DFT results

With r²SCAN, we obtain for cubic SiC (3C, F-43m) doped with 7.6×10²⁰ cm⁻³ Sb (1.56% of the C sites) (non-SOC calculation, ordered array of neutral impurities, host at its undoped r2SCAN lattice constants) (remark: not checked against measurements; the Fermi level is uncertain) a Fermi level position above the CBM of 0.366 eV.

With r²SCAN, we obtain for 1.85 at.% Sb-substituted Si (Fd-3m, impurity density 9.2×10²⁰ cm⁻³) (non-SOC calculation, ordered array of neutral impurities, host at its undoped r2SCAN lattice constants) (remark: not checked against measurements) a Fermi level position above the CBM of 0.260 eV.